{"formula": "Fe2Sn13", "sg": "P-1", "xc": "DFT (r2SCAN)", "compression modulus [GPa]": 41}
{"formula": "Te2S6", "sg": "P21/c", "xc": "r²SCAN+rVV10", "compression modulus [GPa]": 10}
{"formula": "ScGa5As", "sg": "P4/mmm", "xc": "DFT (r2SCAN)", "D_calc [g/cm3]": 6.02, "decomposition energy (negative if stable) [meV per atom]": 245, "crystal binding energy relative to isolated atoms [eV atom⁻¹]": 3.22, "density of states at the Fermi energy [per eV per atom]": 0.41}
{"formula": "Co9Si", "sg": "R-3m", "xc": "DFT (r2SCAN)", "volume [A^3/atom]": 10.9}
{"formula": "Sc2Ta3Ir5", "sg": "P4/mmm", "xc": "DFT (r2SCAN)", "ΔHf [eV atom⁻¹]": -0.76}
{"formula": "Sr3VO5", "sg": "Pnma", "xc": "r²SCAN+U", "D_calc [g/cm3]": 4.73, "decomposition energy (negative if stable) [meV per atom]": 92}
{"formula": "Ba2SrSeO6", "sg": "Fm-3m", "xc": "hybrid DFT (HSE06)", "calculated smallest valence-to-conduction band separation at the same k-point [eV]": 4.57}
{"formula": "CoNi2Zn2P2S2", "sg": "R-3m", "xc": "r²SCAN+rVV10", "ΔHf [eV atom⁻¹]": -0.46}